| crystal | symmetry | method | remark | average high-frequency dielectric constant | average lattice thermal conductivity at 300 K [W/(m K)] | mean κ_lat of the monoisotopic crystal at T = 300 K [W/(m K)] | orientationally averaged refractive index in the long-wavelength limit |
|---|---|---|---|---|---|---|---|
| MgCdZn3Se5 | Imm2 | GGA-PBEsol | doubtful | 6.878 | 6.205 | 6.399 | 2.623 |